| Compound | Symmetry | System | Functional | Remark | Result |
|---|---|---|---|---|---|
| RbNbP₂O₈ | C2/m | - | r2SCAN | doubtful | harmonic mean of the directional hole effective masses 3.443 m_0 |
| Hf₂Zr₃N₄ | P-3m1 | - | SevenNet-l3i5 (machine-learned potential) | - | bulk modulus K 218 GPa |
| Nb2MoAl | Fm-3m | - | PBEsol | - | lowest q = 0 optical phonon frequency ν_opt (minus sign if imaginary) 123.9 cm-1 |
| TiMnIrPt | Pmmm | - | HSE06 | doubtful: it includes the strain energy of another functional's geometry | heat of formation -0.79 eV/atom |
| InSbS₂ | R3m | +0.75% biaxial strain in the (0001) plane | r2SCAN+rVV10 | - | volume per atom 25.8 Å^3/atom |
| ZnSb₂O₆ | C2/m | at 20 GPa | PBEsol | - | electron effective mass 0.24 m_0 |
| Zr₇Mo | P4/mmm | - | PET-OMAD-S (machine-learned potential) | - | arithmetic mean of the Voigt and Reuss shear moduli 14.60 GPa; aggregate Young's modulus Y (VRH) 41.60 GPa; elastic stiffness c11 115.4 GPa; elastic stiffness c12 88.67 GPa; elastic stiffness c13 80.96 GPa; elastic stiffness c33 100.0 GPa |
| Ga₃BN₂Sb₂ | Pm | - | HSE06+D3(BJ) | - | heat of formation -0.12 eV/atom |
| Hf₂Ta₇C₆ | P1 | - | PET-OMAD-S (machine-learned potential) | - | heat of formation -0.74 eV/atom |
| Co₂Pt₇ | P-31m | - | SevenNet-0 (machine-learned potential) | - | arithmetic mean of the Voigt and Reuss shear moduli 46.78 GPa; aggregate Young's modulus Y (VRH) 129.8 GPa; elastic stiffness c11 281.6 GPa; elastic stiffness c12 163.8 GPa; elastic stiffness c13 138.4 GPa; elastic stiffness c33 283.6 GPa |
| Ge₆SiC | P3m1 | -3.6% biaxial strain in the (0001) plane, other dimensions held | GFN1-xTB (tight binding) | - | D(E) averaged from about 0.2 eV below to about 0.2 eV above E_F 0.129 states/eV per atom; elastic strain energy 35.66 meV atom⁻¹; half-trace of the in-plane stress tensor (compression negative) -8.045 GPa |
| EuZnSbF | P4/nmm | - | PBEsol+SOC | - | total magnetic moment per atom 1.72 Bohr magnetons per atom |
| Na3BrI2 | Cm | Imm2 order | PET-OMat-S (machine-learned potential) | - | volume per atom 42.5 Å^3/atom |
| RbMgBiCl₆ | P312 | at 3 GPa | PET-MAD-S 1.6 (machine-learned potential) | - | volume per atom 27.8 Å^3/atom |
| CoAg₂Cu₃Sn₆ | P3m1 | - | r2SCAN | - | volume per atom 19.7 Å^3/atom |
| Ti₂Co₂Ag | P4/mbm | - | PET-OMat-S (machine-learned potential) | - | lowest q = 0 optical phonon frequency ν_opt (minus sign if imaginary) 79.51 cm-1 |
| FeSi₂ | P6/mmm | - | optB88-vdW | doubtful: it includes the strain energy of another functional's geometry | relative energy vs. the Cmce polymorph 723.1 meV atom⁻¹ |
| W7Rh6 | R-3m | on the lattice of Hf7Rh6 | PBEsol | - | D(E) averaged from about 0.4 eV below to about 0.4 eV above E_F 0.932 states/eV per atom |
| CdHgO₂ | P4/nmm | - | PBEsol | - | heat of formation -0.64 eV/atom |
| Y4CoRh5Sn4 | Pm | - | PET-OMat-S (machine-learned potential) | without LO-TO splitting | highest phonon wavenumber at q = 0 (without LO–TO splitting) 209 cm-1 |
| HfTa2Pt2S10 | C2/m | at 3 GPa | r2SCAN+D3(BJ) | - | D(E) averaged from about 0.4 eV below to about 0.4 eV above E_F 0.284 states/eV per atom |
| Ca₂MgAuN | P4/mmm | on the lattice of Ca2MgZnN | PBEsol | - | D(E) averaged from about 0.2 eV below to about 0.2 eV above E_F 0.542 states/eV per atom; arithmetic mean of the Voigt and Reuss shear moduli 34.49 GPa; aggregate Young's modulus Y (VRH) 86.69 GPa; elastic stiffness c11 110.5 GPa; elastic stiffness c12 23.07 GPa; elastic stiffness c13 36.97 GPa |
| CdSrSc₄O₈ | P-31m | - | MACE-MPA-0 (machine-learned potential) | - | heat of formation -2.92 eV/atom |
| Ti₄RuAu | P4/mmm | - | AM05 | doubtful: it includes the strain energy of another functional's geometry | heat of formation -0.43 eV/atom |
| Ni₃Li | Pmm2 | - | r2SCAN | - | volume per atom 10.6 Å^3/atom |
| Li₂VF₆ | P-31m | - | PBEsol | - | volume per atom 9.9 Å^3/atom |
| BaSrIn₂P₂ | P-3m1 | - | LDA | without LO-TO splitting | highest phonon wavenumber at q = 0 (without LO–TO splitting) 242 cm-1 |
| BaLi₄Sb₂ | R-3m | - | PBEsol+D3(BJ) | - | volume per atom 22.7 Å^3/atom |
| Pb₄S₃Te | C2/m | - | PBEsol | - | volume per atom 27.4 Å^3/atom |
| C₁₄H₈Se₂ | P2₁/c | +1% biaxial strain in the (100) plane | evGW@r2SCAN | - | calculated smallest direct gap 4.640 eV |
| C₂CdN₂Se₂ | P2₁/c | - | optB88-vdW | - | volume per atom 20.4 Å^3/atom |
| Zr₂Au₄Zn₃ | C2/m | - | PBEsol | - | heat of formation -0.40 eV/atom |